DFT results

InGa2N3 (Imm2)
functional: GFN1-xTB (tight binding)
cell volume per atom: 14.1 Å³/atom

K2AuBr3Cl (Amm2)
functional: HSE06
cell volume per atom: 34.2 Å³/atom

Mg4Bi2AsPO12 (Amm2), at 3 GPa
functional: PBEsol
cell volume per atom: 12.3 Å³/atom

1T-hafnium disulfide (P-3m1), -0.75% uniaxial deformation along [11-20]
functional: PET-OMat-S+D3(BJ) (machine-learned potential)
cell volume per atom: 21.4 Å³/atom

Ti4PdHg (P4/mmm)
functional: SevenNet-l3i5 (machine-learned potential)
cell volume per atom: 17.2 Å³/atom

Ba2Cu2HfSe5 (C2/m)
functional: PBEsol
cell volume per atom: 23.9 Å³/atom

MgZrRu4 (F-43m), +1% (001) biaxial strain
functional: HSE06
cell volume per atom: 15.8 Å³/atom

CaYSb (P4/nmm)
functional: PET-OMat-S (machine-learned potential)
cell volume per atom: 30.4 Å³/atom

WFe3Si2 (P4/mmm)
functional: rev-vdW-DF2
cell volume per atom: 11.2 Å³/atom

Au3Cu2Sn (R32)
functional: PBEsol
cell volume per atom: 17.8 Å³/atom

BiAlO3 (Cm)
functional: r2SCAN-L
cell volume per atom: 11.9 Å³/atom

Be4Te3Se (Amm2), +3% (010) biaxial strain
functional: GFN1-xTB (tight binding)
cell volume per atom: 22.3 Å³/atom